When B on Ga's site next to interstitial Li in wurtzite GaN (P63mc) (charge +1, Cs symmetry, local vibrational mode: the 7th highest of 9, in a phonon gap) is calculated with DFT-r2SCAN, the KE(defect B)/KE(mode) is 0.30, the fraction of the mode's kinetic energy on one N atom 1.79 Å from the defect B atom is 0.18, the fraction of the mode's kinetic energy on one N atom 1.69 Å from the defect B atom is 0.11, the fraction of the mode's kinetic energy on one N atom 1.67 Å from the defect B atom is 0.10, the fraction of the mode's kinetic energy on one N atom 1.58 Å from the defect B atom is 0.09 and the KE(defect Li)/KE(mode) is 0.03.